DFT results

Task: estimate the GFN1-xTB (tight binding) result for Ag₇Cu in P4/mmm.
Answer: atomic volume 18.3 Å³ per atom

Task: estimate the GGA-PBEsol result for SrCoIn in Pnma.
Answer: atomic volume 22.1 Å³ per atom

Task: estimate the HISS result for TlIrS₂ in P6₃/mmc.
Answer: atomic volume 20.2 Å³ per atom

Task: estimate the SevenNet-l3i5 (machine-learned potential) result for Cr₂AsTe₆ in P3̄1m (remark: doubtful: it relaxed to a cell whose proportions differ from the given one's by over 8%).
Answer: atomic volume 28.1 Å³ per atom

Task: estimate the PET-MAD-S 1.6 (machine-learned potential) result for PbZn₃SSe₃ in Pmm2.
Answer: atomic volume 25.2 Å³ per atom

Task: estimate the GGA-PBEsol result for Nb₃Ga₄ in Immm.
Answer: atomic volume 16.1 Å³ per atom

Task: estimate the HSE result for CuAlSSe in Cc (ordered P1 structure with 67% unlike-atom pairs).
Answer: atomic volume 20.2 Å³ per atom

Task: estimate the LDA result for MnCu2B4 in Immm.
Answer: atomic volume 7.9 Å³ per atom